Simulation summary

Li2CuO2F in C2/m, #12 was studied in r²SCAN, where its cell volume per atom equals 9.0 Å³ per atom.
Within r²SCAN, Sc8CO3S3 in R-3m is found to have a cell volume per atom of 14.9 Å³ per atom.
Within r²SCAN, Mg2RuSi2 in C2/m, #12 is found to have a cell volume per atom of 16.8 Å³ per atom.
LaVN3 in P1, #1 was studied in r²SCAN, where its cell volume per atom equals 12.9 Å³ per atom.